Computed values

| compound | system | functional | remark | energy of the transition state relative to the gas-phase reactant [eV] |
|---|---|---|---|---|
| F-transfer step from adsorbed SiF4 to the Mo(321) surface, SiF4* → SiF3* + F* | - | RPBE//rev-vdW-DF2 | the saddle is mainly another motion than the bond's breaking | 0.40 |
| F-transfer step from adsorbed SiH2F2 to the Ru(0001) surface, SiH2F2* → SiH2F* + F* | - | rev-vdW-DF2 | this method missed its lab check; the path may rise further; it probably has a faster way to split; only an estimate, as no saddle converged; a reactant or product has no intact minimum | -0.16 |
| CH3CH2OH* → CH3CH2O* + H* on Rh(111) already carrying 6.0 × 10¹⁴ Cl adatoms/cm² | 1.01 nm² cell | RPBE//rev-vdW-DF2 | any barrier to entering the layer is left out | 1.20 |
| breakup of surface-bound Si3H8 into surface-bound SiH3SiH2SiH2 and H fragments on (021)-oriented, Si-terminated C49 TiSi2 (crystal axes chosen so that a < c < b) | - | rev-vdW-DF2 | this method missed its lab check; the barrier may be too low, as DFT didn't follow the whole path | -0.81 |
| elementary step C2H6* → 2CH3* on the Ir(111) surface | - | RPBE//rev-vdW-DF2 | only an estimate, as no saddle converged | 2.37 |
| the reaction SiH3OC(CH3)(CHC(CH3)(O))* → SiH2OC(CH3)(CHC(CH3)(O))* + H* on Cu(111) | - | r2SCAN+rVV10//rev-vdW-DF2 | the same calculation in rev-vdW-DF2 missed its lab check; it probably has a faster way to split; the top lies below the separated reactants or products | -1.28 |